Simulation summary

When a neutral $\mathrm{Mo_{V}}$ center in trigonal MoVS$_{2}$Te$_{2}$ in P3m1 (supercell size: 24 atoms) is calculated with PBE+D3(BJ) (remark: doubtful), the density of states N(E) averaged over approximately E$_{F}$ ± 0.4 eV is 0.345 states/eV per atom and the spin polarisation in the vicinity of the Fermi level is -21.03 %.